DFT results

Within DFT-PBEsol, YCo2SiP (No. 107) is found to have a density of electronic states g(E) within roughly 0.4 eV on either side of the Fermi level of 0.679 states/eV per atom, a degree of spin polarisation around EF of 8.38 % and a maximum site-projected spin moment of 0.215 μ_B.

Within DFT-PBEsol, RhPtCu6 (No. 123) is found to have a density of electronic states g(E) within roughly 0.4 eV on either side of the Fermi level of 0.700 states/eV per atom.

Pt9AuCu2 (No. 123) was studied in SOGGA, where its density of electronic states g(E) within roughly 0.4 eV on either side of the Fermi level equals 0.937 states/eV per atom.

YRu2GeC (No. 63) was studied in r2SCAN+D3(BJ)+SOC, where its density of electronic states g(E) within roughly 0.4 eV on either side of the Fermi level equals 0.568 states/eV per atom.

Within DFT (r2SCAN), TiMo5Ge2 (P-4m2) is found to have a density of electronic states g(E) within roughly 0.4 eV on either side of the Fermi level of 0.443 states/eV per atom.

Mo3Ir2Cu3 (No. 155) was studied in SOGGA, where its density of electronic states g(E) within roughly 0.4 eV on either side of the Fermi level equals 0.686 states/eV per atom.

Within hybrid DFT (HSE06), C_Se in Zr3Se2 (No. 139) (C doping level: 6.25%) is found to have a density of electronic states g(E) within roughly 0.4 eV on either side of the Fermi level of 0.314 states/eV per atom.

Within HISS, neutral Ni_Ga in La2Ni3Ga2 (No. 11) (28-atom supercell) is found to have a density of electronic states g(E) within roughly 0.4 eV on either side of the Fermi level of 0.471 states/eV per atom.

Zr6B2CS3 (P-1) was studied in hybrid DFT (HSE06), where its density of electronic states g(E) within roughly 0.4 eV on either side of the Fermi level equals 0.265 states/eV per atom.

A neutral Zn interstitial in ZnCr2Te4 (Fd-3m) (28-atom cell) was studied in DFT (r2SCAN), where its density of electronic states g(E) within roughly 0.4 eV on either side of the Fermi level equals 0.247 states/eV per atom, its degree of spin polarisation around EF equals 91.23 %, its net spin magnetization integrated over the cell equals 25.96 μ_B and its maximum site-projected spin moment equals 3.548 μ_B.

Co_Ti (site 2 of 3) in Ti2S3 (No. 148) (1/12 substitution) was studied in r2SCAN+rVV10, where its density of electronic states g(E) within roughly 0.4 eV on either side of the Fermi level equals 0.521 states/eV per atom, its degree of spin polarisation around EF equals -3.55 % and its maximum site-projected spin moment equals 1.897 μ_B.

Within DFT-PBEsol, Hf3Zr6N (Cmc21) is found to have a density of electronic states g(E) within roughly 0.4 eV on either side of the Fermi level of 0.830 states/eV per atom.

Within vdW-DF-C09, neutral N_i in Cr5S8 (No. 12) (26-atom supercell) (remark: not the ground state) is found to have a density of electronic states g(E) within roughly 0.4 eV on either side of the Fermi level of 0.473 states/eV per atom, a degree of spin polarisation around EF of 32.85 %, a net spin magnetization integrated over the cell of 23.01 μ_B and a maximum site-projected spin moment of 2.514 μ_B.

Within DFT-PBEsol, In_Sn in Cu2HgSnSe2Te2 (No. 5) (In doping level: 25%) is found to have a density of electronic states g(E) within roughly 0.4 eV on either side of the Fermi level of 0.274 states/eV per atom.

Within WC, LiPtPd2 (No. 65) is found to have a density of electronic states g(E) within roughly 0.4 eV on either side of the Fermi level of 0.758 states/eV per atom.

Within optB86b-vdW, neutral V_Cu in CuPtSb (No. 216) (24-atom supercell) is found to have a density of electronic states g(E) within roughly 0.4 eV on either side of the Fermi level of 0.503 states/eV per atom.